Computed values

At the r2SCAN+rVV10 level, the reaction [C6H4FN]H* + Ru(EtCp)2 → [C6H4FN]Ru(EtCp)* + EtCpH (Ru(EtCp)2 = bis(ethylcyclopentadienyl)ruthenium) at a full inhibitor layer of FC6H4NH2 (bound by FC6H4NH2 → C6H5NF* + ½ H2; 2.5 per nm²) on bare ruthenium(0001) (slab cell with a surface area of 1.57 nm²) shows a transition-state Bader charge of the reacting N atom of -1.22 e, a transition-state Bader charge of the reacting H atom of 0.25 e, a transition-state Bader charge of the reacting Ru atom of 0.82 e and a transition-state Bader charge of the reacting C atom of -0.12 e.